{"formula": "clean TiN(100)", "case": "MoO2Cl2 adsorbed on a full inhibitor layer of acetic acid (bound by AcOH → C2H3O2* + ½ H2; 5.6 per nm²), 1.78 nm² supercell", "xc": "rev-vdW-DF2//r2SCAN+rVV10", "remark": "not checked against measurements; the adsorbed precursor is ionized, so this holds only at about one per cell", "molecular adsorption energy (negative if bound) [eV]": -0.61}
{"formula": "L10 TiAl(111) with 8.1 O atoms per nm², deposited at random and annealed", "case": "sample-averaged (N = 2), 111 Å² surface area per cell", "xc": "r2SCAN + Boltzmann transport", "remark": "this method missed its lab check on pure metals", "diffuseness 1 - p of electron scattering (share of drift momentum lost, 0 if specular)": 0.837, "added resistivity times thickness per surface of a thick film (averaged over current directions) [μΩ cm nm]": 15.27, "added resistivity times thickness per surface of a thick film (current along [1-10]) [μΩ cm nm]": 11.35, "added resistivity times thickness per surface of a thick film (current along [11-2]) [μΩ cm nm]": 19.19}
{"formula": "gaseous ReF5", "case": "name: rhenium pentafluoride", "xc": "ωB97X-D3(BJ)", "shortest Re-F distance (center to ligand) [Å]": 1.812, "longest Re-F distance (center to ligand) [Å]": 1.896, "smallest F-Re-F angle [degrees]": 90, "largest F-Re-F angle [degrees]": 180}
{"formula": "reaction Ru(C2H5)Cp(CO)2* → Ru(C2H4)Cp(CO)2* + H* on Ru(0001) precovered with 1.9 (Cp) per nm²", "case": "surface cell area 1.59 nm²", "xc": "r2SCAN+rVV10//rev-vdW-DF2", "remark": "the same calculation in rev-vdW-DF2 missed its lab check on clean surfaces' barriers", "activation barrier from the adsorbed reactant [eV]": 0.92, "energy of the transition state relative to the gas-phase reactant [eV]": -2.39, "energy of the transition state less that on the clean surface, both relative to the gas [eV]": 0.21}